Computed values

compound, case, method, remark, trap level Et(0/-2) above EV of monoclinic HfO2 [eV]
O vacancy with added H and F near the interface of monoclinic HfO2(001) on amorphous SiO2, "z = 0.2 Å into m-HfO2, with z = 0 at interface 1", HISS, one site in one model; the same calculation in HSE06 missed its lab check, 6.09